DFT results

r2SCAN+rVV10 gives Hg2W3MoSe8 (space group P-3m1) a volumetric mass density of 9.15 g cm⁻³, a formation energy ΔE_cp relative to the most competing phases of 13 meV/atom and an E_coh of 4.40 eV/atom.
DFT (r2SCAN) gives trigonal CuGe3Si (space group P-3m1) a volumetric mass density of 5.21 g cm⁻³, a formation energy ΔE_cp relative to the most competing phases of 33 meV/atom, an E_coh of 4.02 eV/atom and a density of states at the Fermi energy of 0.08 per eV per atom.
DFT (r2SCAN) predicts that rhombohedral BaPt2Cu (space group R-3m) has a volumetric mass density of 10.40 g cm⁻³, a formation energy ΔE_cp relative to the most competing phases of 102 meV/atom, an E_coh of 4.87 eV/atom and a density of states at the Fermi energy of 0.53 per eV per atom.
r2SCAN+rVV10 predicts that NaSnS2 (space group Fd-3m) has a volumetric mass density of 3.98 g cm⁻³, a formation energy ΔE_cp relative to the most competing phases of 98 meV/atom, an E_coh of 3.50 eV/atom and a density of states at the Fermi energy of 0.56 per eV per atom.
vdW-DF-cx gives trigonal SrSb4Se4 (space group P-3m1) a volumetric mass density of 5.80 g cm⁻³, a formation energy ΔE_cp relative to the most competing phases of 53 meV/atom and a density of states at the Fermi energy of 0.03 per eV per atom.
DFT (r2SCAN) gives monoclinic Tb4Ga2O9 (space group P21/c) a volumetric mass density of 7.17 g cm⁻³ and a formation energy ΔE_cp relative to the most competing phases of 32 meV/atom.
DFT (r2SCAN) predicts that hexagonal DyGaSn (space group P63/mmc) has a volumetric mass density of 8.11 g cm⁻³, a formation energy ΔE_cp relative to the most competing phases of 163 meV/atom and a density of states at the Fermi energy of 0.34 per eV per atom.
DFT (r2SCAN) gives Zn2In3 (space group I-43d) a volumetric mass density of 6.60 g cm⁻³, an E_coh of 1.85 eV/atom and a density of states at the Fermi energy of 0.436 per eV per atom.
DFT (r2SCAN) gives hexagonal Cu3Ga (space group P63/mmc) a volumetric mass density of 8.91 g cm⁻³, a formation energy ΔE_cp relative to the most competing phases of -4 meV/atom, an E_coh of 3.74 eV/atom and a density of states at the Fermi energy of 0.30 per eV per atom.
DFT (r2SCAN) predicts that triclinic CuNi3O7 (space group P-1) has a volumetric mass density of 5.49 g cm⁻³, a formation energy ΔE_cp relative to the most competing phases of 31 meV/atom and an E_coh of 4.29 eV/atom.
r2SCAN+rVV10 gives orthorhombic selenium dioxide (SeO2) (space group P212121) a volumetric mass density of 4.26 g cm⁻³ and an E_coh of 3.53 eV/atom. Experiment gives SeO2 (selenolite, tetragonal, P42/mbc) a density of 4.161 g/cm³ (299 K, X-ray diffraction).
DFT (r2SCAN) predicts that orthorhombic Al2TeO6 (space group Pbcn) has a volumetric mass density of 5.40 g cm⁻³, a formation energy ΔE_cp relative to the most competing phases of 35 meV/atom and an E_coh of 5.29 eV/atom.
r2SCAN+D4 gives monoclinic YCI (space group C2/m) a volumetric mass density of 5.07 g cm⁻³, a formation energy ΔE_cp relative to the most competing phases of -13 meV/atom and a density of states at the Fermi energy of 0.34 per eV per atom.
DFT (r2SCAN) predicts that rhombohedral CsAuZn2 (space group R3m) has a volumetric mass density of 6.51 g cm⁻³, a formation energy ΔE_cp relative to the most competing phases of -29 meV/atom, an E_coh of 1.98 eV/atom and a density of states at the Fermi energy of 0.35 per eV per atom.
DFT (r2SCAN) gives PbZrTiSnO6 (space group R3m) a volumetric mass density of 6.84 g cm⁻³, a formation energy ΔE_cp relative to the most competing phases of 102 meV/atom and an E_coh of 5.93 eV/atom.
DFT (r2SCAN) predicts that monoclinic Ba3IrO6 (space group C2/m) has a volumetric mass density of 6.91 g cm⁻³, a formation energy ΔE_cp relative to the most competing phases of -8 meV/atom and an E_coh of 5.25 eV/atom.
DFT (r2SCAN) gives orthorhombic FeBe2Al4 (space group Cmcm) a volumetric mass density of 3.35 g cm⁻³, a formation energy ΔE_cp relative to the most competing phases of 105 meV/atom, an E_coh of 3.86 eV/atom and a density of states at the Fermi energy of 0.27 per eV per atom.
DFT (r2SCAN) gives W3B4 (space group Immm) a volumetric mass density of 14.64 g cm⁻³, a formation energy ΔE_cp relative to the most competing phases of 127 meV/atom, an E_coh of 7.20 eV/atom and a density of states at the Fermi energy of 0.36 per eV per atom.
r2SCAN+rVV10 predicts that trigonal MgAl8O12(NO3)2 (space group P-3) has a volumetric mass density of 3.31 g cm⁻³, a formation energy ΔE_cp relative to the most competing phases of 147 meV/atom and an E_coh of 5.68 eV/atom.
DFT (r2SCAN) gives Hf4CN2 (space group C2/m) a volumetric mass density of 13.19 g cm⁻³, a formation energy ΔE_cp relative to the most competing phases of 102 meV/atom, an E_coh of 7.47 eV/atom and a density of states at the Fermi energy of 0.25 per eV per atom.
DFT (PBEsol) gives tetragonal YTh3Si8 (space group P-4m2) a volumetric mass density of 7.11 g cm⁻³, a formation energy ΔE_cp relative to the most competing phases of 24 meV/atom and a density of states at the Fermi energy of 0.62 per eV per atom.
DFT (r2SCAN) predicts that tetragonal Fe2CoCuBe4 (space group P4/mmm) has a volumetric mass density of 6.04 g cm⁻³, a formation energy ΔE_cp relative to the most competing phases of 87 meV/atom, an E_coh of 4.26 eV/atom and a density of states at the Fermi energy of 0.37 per eV per atom.
r2SCAN+D4 gives pilsenite (Bi4Te3) a volumetric mass density of 8.55 g cm⁻³, a formation energy ΔE_cp relative to the most competing phases of 203 meV/atom and a density of states at the Fermi energy of 0.085 per eV per atom. In the lab, it shows a density of 8.45 g/cm³ (pilsenite).
DFT (r2SCAN) gives hexagonal PrCd3P3 (space group P63/mmc) a volumetric mass density of 5.62 g cm⁻³ and a formation energy ΔE_cp relative to the most competing phases of -20 meV/atom.